First-principles data

According to HSE06 + one-dimensional multiphonon theory, a vacancy of Ga next to a vacancy of O in InGaZnO4 (P2/m) (with its cations ordered, on the O site with 2 Ga + 2 Zn neighbours at a mean 1.99 Å, net spin 1 μB at charge 0 and 0 μB at charge -1) (remark: the carrier changes its orbital on the way; from an extrapolated curve; near or past the s-wave limit, so it only shows fast capture; depends on where the coupling is taken; such values missed their lab check badly, and real capture can be far faster) has a direct multiphonon-emission cross section for valence-band hole capture at 300 K, q = -1 of 1.3e-13 cm², a direct multiphonon-emission cross section for valence-band hole capture at 150 K, q = -1 of 2.2e-13 cm², a direct multiphonon-emission cross section for valence-band hole capture at 450 K, q = -1 of 9.2e-14 cm², a hole capture coefficient Cp at 300 K by direct multiphonon capture, initial charge state -1 of 1e-06 cm³/s and an Ea of the hole-capture cross-section σp(T) around 300 K (initial charge state q = -1) of -0.02 eV.
According to r2SCAN-D4//ωB97X-D3(BJ), the gas-phase dissociative electron attachment e⁻ + WMe4 → WMe3⁻ + CH3 (remark: not checked against measurements) has a thermochemical threshold Eth(0 K) of 2.65 eV.
At the PBEsol + defect scattering theory level, off-center O on the Hf site in HfSi2 (hafnium silicide) (#63) (remark: not checked against measurements) shows a direction-averaged residual resistivity per atomic percent in the dilute limit of 94.7 μΩ cm per at.%.
At the r2SCAN ΔSCF on HSE06 geometries level, an added F atom (bonded to 1 Si at 1.62 Å; 1.0 Å into the Si from the interface) at a regular Si-Si bond with added F (charge -1; 1.2 Å into the Si from the interface) in a stack of nitrided SiO2 on Si(001) (remark: atoms' shifts narrowly missed their lab check; one small model of the interface; atoms move off their sites) shows a F 1s BE (vs. Si VBM, calibrated to one measured peak) of 684.90 eV.
According to transition-state theory on r2SCAN+rVV10, the reaction OH* + MeSH → SMe* + H2O (MeSH = methanethiol) on amorphous Al2O3 surface with an OH density of 7.2 nm⁻² (A = 1.11 nm², P = 10 Pa) (remark: this method missed its lab check on sticking probabilities; no saddle was found; one patch of a glass that a learned potential made; the slab has a lower form) has a log10 of the reactive sticking coefficient at 250 °C of -7.5.
At the r2SCAN+rVV10 level, a slab model of the antipolar orthorhombic Pbca Hf0.5Zr0.5O2 (100) surface (free-standing, 8 cation layers) (clean slab, Hf and Zr on alternating planes, indexed to a 10.0 × 5.2 × 5.1 Å bulk cell) (remark: not checked against measurements) shows a specific surface energy (mean of both faces) of 2.23 J m-2, a relative energy with the bulk monoclinic (P21/c) phase set to zero of 483.7 meV per cation, a total energy of the corresponding bulk phase relative to the bulk m-phase (P21/c) of 21.6 meV per cation and an abs(E_vac(top face) − E_vac(bottom face)) of 0.00 eV.
At the PBEsol level, the band of the antisymmetric C-H stretch of CH3 bonded to N (the 2nd highest in wavenumber of 3 such; one mode per cell) at the reacting site after the step O-H* + O-Hf(C5H5)(NMe2)2* → (O)2Hf(C5H5)(NMe2)* + HNMe2 (earlier: HfCp(NMe2)3 binds at O-H and loses NMe2 as HNMe2) on a-SiO2 (4.1 OH/nm²) (1.5 nm² per periodic cell) (remark: one small patch, and a learned potential made the glass; the product may have lower forms) shows a mean length of the bonds involved in the stretch of 1.107 Å.
At the r²SCAN level, interstitial N at the asymmetric 52.2° grain boundary (3 -4 0)/(2 -11 10) (Σ75) in bcc Mo (site ranked 18 of 147 from the most stable by a learned potential, 0.67 solute atoms per nm²) (remark: not checked against measurements) shows a segregation energy relative to the most stable bulk Mo site (negative = bound) of -1.53 eV.
At the one-shot HSE06 on r2SCAN+rVV10 orbitals and geometries level, a substrate-free film of 3 cation layers cut parallel to (10-10) from a wurtzite-type GaN crystal (P63mc) (no adsorbates) (remark: not checked against measurements; the k-mesh can miss a band edge) shows a two-surface average ionization energy (IE) of 6.47 eV, an electron affinity E_vac − EC (avg. of both sides) of 3.67 eV and a calculated E_gap (counting any surface states) of 2.80 eV.
According to HSE06, interstitial Mg in diamond cubic Si (#227) (lowest formation energy configuration for each q) has a relaxation volume in charge state 0 of 10.2 Å^3.
At the ωB97M-V//ωB97X-D3(BJ) level, gaseous SiH(OSiH3) (name: hydrido(siloxo)silicon) (remark: not checked against measurements) shows a VIE of 8.99 eV, an adiabatic ionization potential of 8.38 eV, a vertical electron affinity (VEA) of 0.32 eV, an electron affinity E(optimized neutral) − E(optimized anion) of 0.59 eV and a vertical electron detachment energy of the anion of 0.81 eV.
At the HSE06 level, wurtzite ZnO with Li on 4.17% of the cation sites and Ga on 4.17% of the cation sites (stress-free, one quasi-random Zn44Li2Ga2O48 cell, single domain) (remark: the same calculation in r2SCAN+rVV10 missed its lab check) shows a piezoelectric modulus d33 of 10.0 pm/V, a piezoelectric modulus d31 of -4.8 pm/V, a piezoelectric modulus d15 of -9.9 pm/V and an effective piezoelectric coefficient d33,f of a clamped film along c of 5.49 pm/V.
According to scalar-relativistic LDA, an isolated pair of neutral Zr and I atoms (lowest electronic state found, relative to the separate atoms) (remark: not checked against measurements) has a pair interaction energy at an interatomic distance of 2.4 Å of -3.955 eV.
At the scalar-relativistic r2SCAN level, a two-atom system of uncharged Si and Br in free space (lowest electronic state found, head-on collision, vs. center-of-mass energy) (remark: not checked against measurements) shows a classical turning point at 1 eV of 1.676 Å, a classical turning point at 3 eV of 1.613 Å, a classical turning point at 10 eV of 1.470 Å, a classical turning point at 30 eV of 1.267 Å, a classical turning point at 100 eV of 0.979 Å and a classical turning point at 300 eV of 0.722 Å.
At the DD-PBE0 on HSE06 geometries level, a Cr dopant on a Si site in 4H-SiC (4H polytype, charge 0, spin 1, on the quasi-cubic site of Si, about C3v symmetry, nucleus: Si with 4 C at 1.88 to 1.89 Å, 5.07 Å from the atom with the most spin) shows an atomic spin population (Voronoi partitioning) of 0.000 electrons.
According to r2SCAN with half a core hole, an O atom (neighbours Ga at 1.90 Å (which has 5 O), Ga at 1.94 Å (4 O), Zn at 2.18 Å (4 O), In at 2.25 Å (5 O); 1.91 Å from the defect) at an O vacancy (charge +2; the missing O was bonded to 3 Ga; nearest metals Ga at 1.9 Å, Ga at 1.9 Å, Ga at 2.4 Å, Zn at 2.7 Å and Zn at 3.1 Å) in a-InGaZnO (In:Ga:Zn = 1:3:2) (remark: such values missed their lab check; a learned potential made the glass) has an O K-edge NEXAFS onset shift referenced to the same atom without the defect of 0.75 eV and an O K-edge XAS centroid shift vs. the same atom in the defect-free structure of -0.15 eV.
According to r²SCAN, W-site Re at the energy barrier top for 1/2[1-11] shear on (110) in W (#229) (remark: not checked against measurements) has a segregation energy at the site closest to the fault plane (negative = bound) of -0.218 eV and a change in fault energy per 1% of sites, estimated for a dilute random solid solution of -16.7 mJ/m².
According to rev-vdW-DF2, H–I bond cleavage in adsorbed HI on Co(0001), leaving H* and I* (remark: not checked against measurements) has a ΔEr (each adsorbed species calculated separately) of -2.08 eV.
According to HSE06 ΔSCF on r2SCAN+rVV10 geometries, a C atom (in C2H6N; bonded to 3 H and N; one of 2 alike) of the adsorbed product of the step SiMe3(NMe2) → SiMe3* + NMe2* on clean AlN(10-10) (adsorption density 1.08 nm⁻²) (remark: not checked against measurements; the product may have lower forms) has a shift in carbon 1s binding energy from its value for C bonded to 3 H and one N in N,N-dimethyltrimethylsilylamine vapour of -1.21 eV.
According to r2SCAN+rVV10, the reaction Ta-O + H2O → Ta-OH + H-O of one molecule with one Ta-O bond in amorphous Ta2O5 (at one 2.05 Å bond picked as typical, with the attacked Ta bonded to 6 O, and the leaving O to 3 Ta at angles of 108° and 124° to the bond, in the product) (remark: a learned potential made the glass; other bonds change too; the attacked bond doesn't fully break) has a Bader atomic charge Q of the attacked tantalum centre of 2.92 e, a net atomic charge of the leaving O from Bader analysis of -1.28 e, a QTAIM charge of the molecule's O atom of -1.26 e and a QTAIM charge of the transferred H atom of 0.65 e.
At the ωB97M-V/SMD//B3LYP-D4 level, the first transition state in the aqueous cleavage of the Si-O bond of Si(OH)2-O in the ring Si(OH)2O(Si(OH)2O)3 (a cluster model of SiO2) by HF2⁻ (3 further explicit waters, etchant at 1 mol/L, associative path; at this point: Si-F forms and H transfer) shows a Si–O(leaving group) Wiberg bond index of 0.71, a partial charge on the central Si from IAO population analysis of 1.93 e, an intrinsic atomic orbital (IAO) charge of the departing oxygen of -1.02 e and a Wiberg bond order (WBO) of the forming silicon–fluorine bond of 0.20.
At the harmonic transition-state theory on optB88-vdW//rev-vdW-DF2 level, the reaction CH2OH* → HCHO* + H* on Si-terminated Mo5Si3(110) (remark: the same calculation in rev-vdW-DF2 missed its lab check on barriers) shows a 200 °C forward rate constant, log10(k/s⁻¹) of 5.5, a 300 °C forward rate constant, log10(k/s⁻¹) of 6.8, a 400 °C forward rate constant, log10(k/s⁻¹) of 7.7 and a log10 of the reverse rate constant in s⁻¹ at 300 °C, per site at unit coverages of -2.1.
According to scalar-relativistic r2SCAN, a two-atom system of uncharged S and Lu in free space (lowest electronic state found, head-on collision, vs. center-of-mass energy) (remark: not checked against measurements) has a classical turning point at 1 eV of 1.700 Å, a classical turning point at 3 eV of 1.648 Å, a classical turning point at 10 eV of 1.516 Å, a classical turning point at 30 eV of 1.309 Å, a classical turning point at 100 eV of 1.040 Å and a classical turning point at 300 eV of 0.806 Å.
According to r2SCAN+rVV10, the reaction Ca-O + H2O → Ca-OH + H-O of one molecule with one Ca-O bond in a-CaMgSi2O6 (at one 2.27 Å bond picked as typical, with the attacked Ca bonded to 6 O, and the leaving O to 1 Si and 2 Ca at angles of 117° and 135° to the bond, with the molecule beside it, before it reacts) (remark: a learned potential made the glass; other bonds change too) has a Ca–O distance (attacked atom to leaving atom) of 2.32 Å, a distance from the molecule-derived O to the attacked Ca site of 3.18 Å, an O(molecule)–H(transferred) distance of 1.00 Å and an internuclear distance r from the migrating H to the leaving-group O of 1.58 Å.
According to scalar-relativistic r2SCAN, an isolated pair of neutral Mn and I atoms (lowest electronic state found, spin-unrestricted) has a spin-squared expectation value ⟨S²⟩ at 0.7 Å of 2.01, a spin-squared expectation value ⟨S²⟩ at 0.8 Å of 0.00, a spin-squared expectation value ⟨S²⟩ at 0.9 Å of 0.00, a spin-squared expectation value ⟨S²⟩ at 1 Å of 2.01, a spin-squared expectation value ⟨S²⟩ at 1.1 Å of 2.02 and a spin-squared expectation value ⟨S²⟩ at 1.2 Å of 6.01.
At the rev-vdW-DF2 level, the reaction Cu(P(CH3)3)(acac)* → Cu(P(CH3)3)* + acac* on Al-terminated θ-CuAl2(001) (acac: acetylacetonate) (remark: this method missed its lab check; the barrier may be too low, as DFT didn't follow the whole path) shows a transition-state energy relative to the gas-phase reactant of -3.55 eV.
According to transition-state theory on HSE06-D3(BJ)//r2SCAN+rVV10, the reaction SiCl2(g) + H* → SiHCl2* (insertion in a surface bond) at a surface Si atom on strained Si0.5Ge0.5(001)-(2×1):H, lattice-matched in plane to Si (strain −2.0%) (in-plane supercell area 2.36 nm²) (remark: not checked against measurements; one random arrangement of the alloy) has a log rate (base 10, s⁻¹ per free site) with the gas at 1 Torr as the initial state, at 400 °C of 2.2, a log rate (base 10, s⁻¹ per free site) with the gas at 1 Torr as the initial state, at 600 °C of 2.0, a log rate (base 10, s⁻¹ per free site) with the gas at 1 Torr as the initial state, at 800 °C of 2.0, a log rate (base 10, s⁻¹ per free site) with the gas at 1 Torr as the initial state, at 1000 °C of 2.0, a lg(k/s⁻¹), adsorbed state → TS, at 400 °C of 6.5 and a lg(k/s⁻¹), adsorbed state → TS, at 600 °C of 7.8.
At the scalar-relativistic r2SCAN level, a two-atom system of uncharged Ba and Tl in free space (lowest-energy spin-unrestricted solution found) shows a spin-squared expectation value ⟨S²⟩ at 0.4 Å of 0.75, a spin-squared expectation value ⟨S²⟩ at 0.45 Å of 0.75, a spin-squared expectation value ⟨S²⟩ at 0.5 Å of 0.75, a spin-squared expectation value ⟨S²⟩ at 0.6 Å of 0.75, a spin-squared expectation value ⟨S²⟩ at 0.7 Å of 8.76 and a spin-squared expectation value ⟨S²⟩ at 0.8 Å of 3.87.
At the r2SCAN-D4//PBE0-D3(BJ) level, the gas-phase reaction Ir(hfac)(C2H4)2 + H2 → IrH(C2H4)2 + Hhfac (hfac: hexafluoroacetylacetonato) (remark: not checked against measurements) shows a reaction enthalpy change, ΔH_rxn (298 K) of 152.5 kJ mol⁻¹.
At the RPBE on r2SCAN geometries level, one impact of a neutral 25 eV Ar atom on bare monoclinic HfO2(-111) (incident along the normal, aimed at a point 0.1 Å from the highest atom, which is O, on a line that passes 0.10 Å from O at the top and 1.82 Å from Hf 0.9 Å below the top, slab at 0 K, at the moment of the greatest force on the projectile) (remark: not checked against measurements; one trajectory, not a mean) shows a potential energy relative to the slab at rest and the projectile at infinity of 10.36 eV.
At the ωB97M-V//ωB97X-D3(BJ) level, the gas-phase dissociation tBu-dad → (CH3)3CNCHCNC(CH3)3 + H (parent molecule: 1,4-di-tert-butyl-1,4-diazabutadiene) (remark: not checked against measurements) shows a ΔE_diss(0 K) of 3.98 eV.
At the r²SCAN level, interstitial O in β-Si3N4 (lowest formation energy configuration for each q) (remark: one charge would lose its carrier to a band; not checked against measurements) shows a (0/+1) donor level above the valence band of -0.55 eV, a shift per unit pressure of the (+1/0) defect level measured from the valence band edge, ET − EV of -48 meV/GPa and a pressure dependence of the (+1/0) level depth below EC, d(EC − ET)/dP of 62 meV/GPa.